Simulation summary

amorphous InGaZnO4, Ga atom (bonded to 4 O; 2.98 Å from the defect) at interstitial H (charge -1; as H on metal; nearest metals Zn at 1.6 Å, In at 2.0 Å, Zn at 2.5 Å, Zn at 2.5 Å and Ga at 3.0 Å)
functional: HSE06 on r²SCAN geometries
remark: such values missed their lab check; a learned potential made the glass; usually not the lowest form at this charge; the sign means little, as η is near 1
gallium-71 quadrupolar coupling C_Q: 9.9 MHz